Hf(N(CH3)2)Cp adsorbed on Hf/N-terminated HfN(100) | rev-vdW-DF2 (remark: the program warned about an electronic state) | longest Hf-C bond length within the adsorbate 2.54 Å | longest C-C bond length within the adsorbate 1.44 Å